DFT results

- amorphous InZnO_x (In/Zn = 5/1), O atom (bonded to 4 In; 3.26 Å from the defect) at interstitial H (charge -1; as a hydroxyl; nearest metals In at 2.6 Å, In at 2.8 Å, In at 2.8 Å, In at 2.8 Å and In at 2.8 Å): LAK on r2SCAN geometries (remark: such values missed their lab check; a learned potential made the glass; it may ionize in a larger cell; metals trap two of the electrons, and in HSE06 such forms are almost never as stable as charge +1; includes a lasting rearrangement of the glass) ¹⁷O QCC (C_Q) 2.37 MHz
- amorphous In-Ga-Zn oxide (In:Ga:Zn = 3:2:1), O atom (bonded to 1 Ga and 3 Zn; 2.69 Å from the defect) at an O vacancy (charge 0; the missing O was bonded to 1 In, 1 Ga and 2 Zn; nearest metals In at 1.7 Å, Zn at 1.9 Å, Zn at 2.2 Å, Ga at 2.6 Å and In at 3.6 Å): LAK on r2SCAN geometries (remark: such values missed their lab check; a learned potential made the glass; includes a lasting rearrangement of the glass) ¹⁷O QCC (C_Q) -2.62 MHz
- amorphous phase of In-Ga-Zn-O with 1:4:1 cation stoichiometry, O atom (bonded to 3 Ga at 1.87 to 1.92 Å), defect-free, quenched sample 7: HSE06 on r2SCAN geometries (remark: such values missed their lab check; a learned potential made the glass) ¹⁷O QCC (C_Q) 5.91 MHz
- amorphous phase of In-Ga-Zn-O with 2:3:1 cation stoichiometry, O atom (bonded to 1 In and 2 Ga; to 2 In and 2 Ga without the defect; 3.28 Å from the defect) at an O vacancy (charge 0; the missing O was bonded to 1 In, 1 Ga and 2 Zn; nearest metals Ga at 1.3 Å, Zn at 1.8 Å, Zn at 1.9 Å, In at 2.4 Å and In at 3.3 Å): HSE06 on r2SCAN geometries (remark: such values missed their lab check; a learned potential made the glass; the sign means little, as η is near 1) ¹⁷O QCC (C_Q) 3.66 MHz